IrAl(110) substrate with the CsCl-type structure and a thin melt-quenched Si₃N₄ coating, areal atomic density of layer 47 nm⁻², 2 samples averaged, 101 Å² periodic surface cell by DFT-r2SCAN (remark: a learned potential made the layer) → mean Al–N bond distance across the interface between added atoms and substrate 1.96 Å, mean Al–Si bond distance across the interface between added atoms and substrate 2.70 Å, mean Ir–N bond distance across the interface between added atoms and substrate 2.26 Å, mean Ir–Si bond distance across the interface between added atoms and substrate 2.48 Å
L12 Al3Lu(111) under a thin melt-quenched TiN layer, areal atomic density of layer 43 nm⁻², 2 samples averaged, 120 Å² periodic surface cell by DFT-r2SCAN (remark: a learned potential made the layer) → mean Al–N bond distance across the interface between added atoms and substrate 2.00 Å, mean Al–Ti bond distance across the interface between added atoms and substrate 2.88 Å, mean Lu–N bond distance across the interface between added atoms and substrate 2.38 Å, mean Lu–Ti bond distance across the interface between added atoms and substrate 3.19 Å